ThSi2-type barium digermanide [I4_1/amd, no. 141] by DFT-HSE06 → formation enthalpy -0.51 eV per atom
B1 cadmium(II) oxide by HSE06+D3 → formation enthalpy -1.09 eV per atom [lab value: formation enthalpy = -258.2 kJ/mol (fcc, 298 K)]
Ni3V2O8 [Cmce] by revPBE → formation enthalpy -1.49 eV per atom
cesium silver bismuth chloride double perovskite by r2SCANh → formation enthalpy -1.60 eV per atom
perovskite KMgF3 [Pm-3m] by DFT-PBEsol → formation enthalpy -3.29 eV per atom
K4Si23 [Pm-3n] by B3LYP → formation enthalpy 0.07 eV per atom
rocksalt zirconium mononitride [Fm-3m, no. 225] by HSEsol → formation enthalpy -1.99 eV per atom [lab value: formation enthalpy = -87 kcal/mol, or -1.89 eV/atom (298 K)]
CsTmCdTe3 [Cmcm, no. 63] by PBE0 → formation enthalpy -1.28 eV per atom